Within DFT (r2SCAN), the Ge_{C} defect (site 2 of 4) in trigonal TiNb7Al4C4 [P3m1] (6.25% Ge-doped) is found to have a lattice parameter a of 3.120 angstrom, a lattice constant c of 27.90 angstrom, an average bond length at the dopant site (6 nearest neighbors) of 2.363 angstrom and a change in average atomic volume of 1.590 %.
Co substituting for Cu in Cu2HgSiSe4 [Pmn21] (1 in 8) was studied in DFT (PBEsol), where its net μ_spin per cell equals 2.074 Bohr magnetons and its largest on-site spin moment equals 1.663 Bohr magnetons.